Simulation summary

ScSbO3 (R3m) / r2SCAN / mean atomic volume 14.8 Å³ per atom